When the neutral point defect Cᵢ in V₆PtAl (space group Pm3̄) (cell size N_atoms = 32) is calculated with HISS, the density of states within about 0.4 eV of the Fermi energy is 0.585 states/eV per atom.
We ran DFT (PBEsol) on the point defect Si_Al in La₆Al₂NO (space group Fm3̄m) (1/8 substitution) and found that its density of states within about 0.4 eV of the Fermi energy is 0.578 states/eV per atom.
We ran vdW-DF-C09 on NaLiBa2Nb4O12 (space group I4/mmm) (remark: doubtful: it includes the strain energy of another functional's geometry) and found that its ΔE_mix vs. P4/mmm NaBaNb₂O₆ and P4/mmm LiBaNb₂O₆ is -0.356 meV/atom.
When Nb2Fe3Co (space group R-3m) is calculated with HSE06 hybrid DFT, the density of states within about 0.4 eV of the Fermi energy is 0.640 states/eV per atom, the degree of spin polarisation around EF is 55.00 % and the max. atomic spin moment ms is 3.188 μ_B.